First-principles data

formula	symmetry	case	theory	tensile surface stress averaged over directions [N/m]
Pt2PdAl(010) surface	#69	terminated by half a layer of Pt, with Pt beneath	DFT-r2SCAN	1.2
delta-TaNi3(100) surface	-	TaNi3-terminated, with TaNi3 beneath	DFT-r2SCAN	2.8
BaUO4	Pbcm	(001) surface, ending in half a plane of BaO over O	DFT-r2SCAN	-0.2
Ru2HfSi(100) surface	#225	terminated by half a layer of Ru, with HfSi beneath	DFT-r2SCAN	4.2
CaPt3P(201) surface	#129	P-terminated, with Pt beneath	DFT-r2SCAN	1.6
YFe4Ge2(100) surface	#136	Ge-terminated, with Fe beneath	DFT-r2SCAN	0.5
beta-Y5Mg24(100) surface	-	terminated by 2 Mg, with 2 Y beneath	DFT-r2SCAN	0.4
MnP-type palladium monosilicide(011) surface	-	Si-terminated, with Pd beneath	DFT-r2SCAN	-0.2